Crystal  Symmetry  Functional  Result
CeCoIrGe<sub>2</sub>  I-4m2, tetragonal  DFT (PBEsol)  E<sub>form</sub> -0.7 eV per atom
AlB2-type NbB2  P6/mmm  DFT (PBEsol)  (ρλ)_c 5.827 10⁻¹⁶ Ω m²